Calculated properties

KNa2Sc2TiSe6 (space group P-3m1) (double counting: fixed, bands: pbesol, kelvin: 600) was studied in PBEsol+DMFT at 600 K with a fixed double counting, paramagnetic, where its gap in the paramagnetic DMFT spectral function equals 0.0 eV, its correlation-induced mass enhancement calculated with DMFT equals 2.06, its DMFT-calculated electronic heat capacity coefficient per f.u. equals 29.5 mJ/(mol K²), its largest long-lived local moment of the paramagnet along a single axis from dynamical mean-field theory equals 0.78 Bohr magnetons and its largest DMFT instantaneous local moment m_inst along the spin quantisation axis equals 1.58 Bohr magnetons.
Pt3AlO2 (space group P-3m1) was studied in r2SCAN meta-GGA, where its mean atomic volume equals 12.1 A^3/atom.
Within r2SCAN+rVV10, NiC (space group F-43m) is found to have a mean atomic volume of 9.9 A^3/atom.
Ba2PF (space group Pca21) was studied in r2SCAN meta-GGA, where its crystal density equals 4.53 g/cm³, its formation energy with respect to competing phases equals 44 meV atom⁻¹ and its energy of cohesion equals 4.39 eV per atom.